First-principles data

TiTaN2 (space group No. 141), substitutional Ru impurity at the N site (Ru_{N}), atomically ordered alloy by RPBE on r2SCAN geometries (remark: not checked against measurements) → Ru impurity formation energy, referenced to bulk Ru and N2 6.24 eV
N on O's site in amorphous InGaZnO4 (cooled at 3 K/ps), at an O site originally bonded to Ga at 1.85 Å, Zn at 2.03 Å, Zn at 2.07 Å, Zn at 2.09 Å by DD-PBE0 (remark: a learned potential made the glass; not checked against measurements, and a related check on crystals missed; one site in one model) → (+/-) transition level below the conduction band 1.26 eV, (+/-) transition level above the valence band 2.33 eV
rock-salt MgO with 4 Ca for Mg in 16 formula units, one quasi-random cell, stress-free, space group P1, pseudocubic axes a ≤ b ≤ c, single domain at 0 K and fixed strain by PBEsol (remark: the same calculation in r2SCAN+rVV10 missed its lab check; r2SCAN+rVV10 misses the rise in permittivity seen in real (Be,Mg)O films) → lowest eigenvalue of ε(0) 13.5, second-largest principal static dielectric constant 14.8, max. principal static k-value 16.3
rutile TiO2 with 1 N for O and 1 F for O in 16 formula units, lowest arrangement found, stress-free, space group Fmm2, the ideal rutile cell's axes a ≤ b by PBEsol (remark: not checked against measurements; functionals disagree on how polar it is; undoped rutile TiO2 comes out much too soft; includes local shifts around the defects) → average polar shift of Ti in the a direction 0.032 Å, average b-axis polar displacement of titanium atoms 0.032 Å, mean Ti polar displacement along the c axis 0.000 Å
Ir (space group No. 225), Si solute substituting for Ir at the edge dislocation with Burgers vector 1/2⟨110⟩, Burgers vector b = 1/2⟨110⟩, ξ = ⟨112⟩, glide on (111), linear defect density of 1 per 9.4 Å by PBEsol (remark: the same calculation in r2SCAN missed its lab check in other metals) → binding energy to the dislocation (positive = attractive) 0.92 eV
Rh3Bi2S2 (space group C2/m), r2SCAN structure, axes c < b < a by LAK + Boltzmann transport with a constant mean free path (remark: the same calculation in r2SCAN missed its lab check; so anisotropic that a polycrystal's value can lie far from the mean) → 295 K Hall concentration (unsigned, from the mean Hall coefficient) 1.94 ×10²² cm⁻³, Hall mobility per nanometre of carrier mean free path (T = 295 K) 0.914 cm² V⁻¹ s⁻¹
substitutional Al on an Ga site with added H near the amorphous HfO2/amorphous InGaZnO4 interface, 6.4 angstroms inside the InGaZnO4 (amorphous) from interface 1 by r²SCAN (remark: one site in one model; not checked against measurements) → DFT reaction energy of passivation against H2 molecules, E_F at mid-gap in amorphous InGaZnO4 (negative values exothermic) -1.45 eV
Ge (space group No. 227), cobalt replacing germanium at the Shockley partial of 90° character, Burgers vector 1/6⟨112⟩, line along ⟨110⟩, glide plane (111), core structure: glide set, with the double-period reconstruction, one defect per 16.1 Å of line by dielectric-dependent r2SCAN hybrid on r2SCAN geometries (remark: the same calculation in r2SCAN missed its lab check in Si; an electronic state is unsure) → segregation energy from the bulk (charge state -2) to the dislocation core (charge state -1), Fermi level at mid-gap, sign chosen so that positive means attraction 0.75 eV
6-layer stack of BN in Ab Bc Ab Bc Ab Bc stacking, stacking notation starts at the bottom, capitals mark anions by LDA (remark: not checked against measurements) → VB edge position relative to E_vac on the upper side -5.984 eV, CBM energy referenced to the top-surface vacuum level -1.804 eV
β-Si3N4(0001) functionalized with NH2 at 6.0/nm² and NH at 6.0/nm², band of the antisymmetric C-H stretch of CH3 bonded to N (the higher in wavenumber of 2 such; 3 modes per cell) at the reacting site after the step N-H* + SiMe2(NMe2)2 → N-SiMe(NMe2)2* + CH4, cell covering 1.5 square nanometres by rev-vdW-DF2 (remark: not checked against measurements; the product may have lower forms) → surface-normal component of the infrared intensity per cell 2.1 km/mol
reaction 11 Al(C2H5)3(g) + 2 Ta(CH3)3Cl2(g) → Ta2Al(s) + 6 Al(C2H5)2(CH3)(g) + 4 Al(C2H5)2Cl(g) + 13/2 C2H4(g) + 13/2 C2H6(g) by ωB97M(2) with measured sublimation enthalpies and rev-vdW-DF2's formation energy of the solid (remark: the same calculation in ωB97M-V missed its lab check) → Δ_rH(298 K) -2.70 eV
Cu2O(111) at zero adsorbate coverage, ligand transfer O* + SF4 → O-SF3* + F*, which hands F to a top Cu atom (originally bonded to 1 O), simulation cell with a 1.24 nm² cross-section parallel to the surface by RPBE//r2SCAN+rVV10 (remark: not checked against measurements) → adsorption energy E_ads prior to reaction, with negative values for exothermic adsorption -0.17 eV, reaction energy relative to the separated reactants, at the most favorable site found -0.08 eV
alpha-Al2O3, substitutional H impurity at the O site (H_{O}), defect charge -1, off-center H resembling an interstitial next to a vacancy, scattering by free carriers excluded, 1e20 defects per cm³, mean over crystal directions by HSE06 (partly with r2SCAN force constants) + T-matrix and Boltzmann transport (remark: the same calculation in r2SCAN missed its lab check on dopants that give free carriers; the defect's scattering is probably a little low) → thermal conductivity (lattice part, 200 K) 46.3 W m⁻¹ K⁻¹, thermal conductivity (lattice part, 400 K) 21.2 W m⁻¹ K⁻¹, thermal conductivity (lattice part, 600 K) 14.4 W m⁻¹ K⁻¹
pseudomorphic Al on Ag(100) by r2SCAN+rVV10 → lattice mismatch strain with respect to the film's own fcc (100) (positive for a film in tension) 2.2 %
Si, substitutional Zn (Zn_{Si}), neutral charge state, spin moment 2 μ_B, defect density 1×10²⁰ cm⁻³ by HSE06 (partly with r2SCAN force constants) + T-matrix and Boltzmann transport (remark: the same calculation in r2SCAN missed its lab check; leaves out scattering by the defect's spin or reorientation; rough, as its electronic state depends on the k-points) → mean phonon-defect scattering rate at 1 THz (mass perturbation only) 0.049 ns⁻¹, mean phonon-defect scattering rate at 1.5 THz (mass perturbation only) 0.29 ns⁻¹, mean phonon-defect scattering rate at 2 THz (mass perturbation only) 1.2 ns⁻¹, mean phonon-defect scattering rate at 3 THz (mass perturbation only) 20 ns⁻¹, mean phonon-defect scattering rate at 4 THz (mass perturbation only) 67 ns⁻¹, mean phonon-defect scattering rate at 6 THz (mass perturbation only) 33 ns⁻¹
amorphous SiO2 with 4.1 Si-CH3 per nm², O atom (in C3H6O2; bonded to C, and to Si of the surface) of reacted EtCOOH (turned into C4H9O2 (with CH3 from the slab, on Si)), coverage 0.69 per nm² by r2SCAN+rVV10 (remark: one small patch, and a learned potential made the glass; other products may be lower) → interatomic distance between bonded O and C atoms 1.44 Å, O(adsorbate)-Si(surface) bond distance 1.62 Å, z − z(top heavy atom of the adsorbate-free surface) -0.5 Å
gaseous SeS, name: selenium monosulfide by r2SCAN-D4//ωB97X-D3(BJ) (remark: this method's mean absolute error is over its lab check's limit) → adiabatic electron affinity (EA_a) 1.70 eV
reaction Rh(acac)(CO)2* + H* → Rh(CO)2* + Hacac* on Rh(211), Hacac: acetylacetone (enol), acac: acetylacetonate by rev-vdW-DF2 (remark: this method puts whole depositions too far uphill) → surface reaction energy ΔE, each adsorbate in its own cell -0.04 eV
AlN(0001) with 75% of the surface Al atoms terminated by NH2 and 25% by NH3, after replacement of 6.0 NH2/nm² with Br, removal of one surface atom as AlBr3(g), simulation cell with a 1.00 nm² cross-section parallel to the surface by HSE06//r2SCAN+rVV10 (remark: not checked against measurements; a rebuilt layer, which a real surface needn't reach; an upper bound; the polar slab has an unscreened field) → E_rem, lowest value among the sites found, any ligands sourced from the surface 2.97 eV
cyclo[C(CH2CH3)(SiCl)CHCHCHCH] adsorbed on Ru/Si-terminated CsCl-type RuSi(110) by r2SCAN+rVV10//rev-vdW-DF2 (remark: the same calculation in rev-vdW-DF2 missed its lab check) → ΔE_f [CH4(g)/SiH4(g)/HCl(g)/H2(g) reference] 5.22 eV
3C-SiC, As interstitial (As_{i}), charge state +5 by PBEsol → on-site IFC of As (softest axis) 26.8 eV/Å², on-site force constant of As along the intermediate principal axis 26.8 eV/Å², largest eigenvalue of the on-site force-constant matrix of As 28.4 eV/Å²
ceria (CeO2) (space group Fm-3m), interstitial F by DD-RSH-CAM (remark: a lower state may be missing; this method missed its lab check) → lowest stable charge state -1 e
isolated neutral Be–Ar atom pair, lowest state found, referenced to the free atoms by scalar-relativistic Hartree-Fock (remark: not checked against measurements) → V(r = 0.07 Å) 9337.7 eV, V(r = 0.1 Å) 5553.7 eV, V(r = 0.125 Å) 3920.9 eV, V(r = 0.15 Å) 2916.5 eV, V(r = 0.2 Å) 1790.9 eV, V(r = 0.25 Å) 1185.7 eV
V_O in amorphous In-Ga-Zn-O (In:Ga:Zn = 1:4:1 at. ratio), S5 (174-atom structural model) by HISS (remark: a learned potential made the glass; not checked against measurements; the highest saddle's energy is only estimated) → long-range migration barrier from the lowest-energy site, charge state +2 1.91 eV
Al3Sc (space group Pm-3m), Nb on Sc's site, rich limits set by the pure elements or spontaneous vacancies, ignoring other compounds by RPBE on r2SCAN geometries (remark: not checked against measurements) → dissolution energy of Nb from bulk Nb (Al-rich) -1.12 eV, dissolution energy of Nb from bulk Nb (Sc-rich) 0.63 eV
3R-MoS2, substitutional Mg impurity at the Mo site (Mg_{Mo}) by G0W0 from r2SCAN + r2SCAN+rVV10 relaxation energies (remark: a lower state may be missing; a doubtful quasiparticle; not converged with the cell's size; not checked against measurements) → (-/2-) double acceptor level above the valence band 0.82 eV
wurtzite ZnO (space group P63mc), Li migration by the interstitial mechanism, path: the lowest for long-range travel along one line, charge +1 by HSE06 (remark: not checked against measurements) → migration energy 0.62 eV
reaction cyclo[CH2CH2CH2CHCH2CH2CHCH]* → cod* + H* on Al-terminated θ-CuAl2(001), cod: 1,5-cyclooctadiene by optB88-vdW//rev-vdW-DF2 (remark: the same calculation in rev-vdW-DF2 missed its lab check; the surface itself rearranges) → E_TS − E_IS, with the adsorbed reactant as initial state 1.12 eV
pair of neutral He atoms in vacuum, most stable electronic state found within the spin-unrestricted approach by scalar-relativistic r2SCAN → expectation value of S² at a separation of 0.05 Å 0.00, expectation value of S² at a separation of 0.07 Å 0.09, expectation value of S² at a separation of 0.1 Å 0.24, expectation value of S² at a separation of 0.125 Å 0.35, expectation value of S² at a separation of 0.15 Å 0.47, expectation value of S² at a separation of 0.2 Å 0.72
adsorbed Pt cluster of size n = 4 on Ti(0001), lowest-energy isomer identified, without surface reaction by r2SCAN+rVV10 (remark: this method missed its lab check; a larger cell may hold a lower, longer shape; the slab's magnetism may be an artefact) → binding energy per atom relative to isolated adatoms (positive = bound) 0.17 eV, E_detach (one atom to an isolated adatom) 0.21 eV, energy per atom above the bulk-metal reference -1.26 eV, binding energy per atom relative to free atoms (positive = bound) 7.37 eV, dissociation energy into adsorbed 2-atom and 2-atom clusters 0.28 eV
HfO2 in the tetragonal P42/nmc phase, epitaxially strained to the (101) plane of the polar phase at -2% biaxial strain, in its own lowest-energy orientation by PBEsol (remark: not checked against measurements) → direction-averaged optical permittivity 5.18
amorphous indium-gallium oxide (2:1 In:Ga), O atom (bonded to 4 In; 3.10 Å from the defect) at interstitial H (charge -1; as H on metal; nearest metals In at 1.9 Å, In at 1.9 Å, In at 2.8 Å, In at 3.0 Å and In at 3.3 Å) by LAK on r2SCAN geometries (remark: such values missed their lab check; a learned potential made the glass; usually not the lowest form at this charge; includes a lasting rearrangement of the glass) → oxygen-17 quadrupolar coupling C_Q -2.34 MHz